Computed values

Crystal & Space group & measured & Functional & Calculated band gap [eV] \\
\hline
ordered In$_{0.5}$Ga$_{0.5}$P & #156 & In0.5Ga0.5P (alloy, F-43m): band gap 1.9 eV (298 K, direct, random alloy (disordered Ga/In)) & DFT-PBEsol & 0.65 \\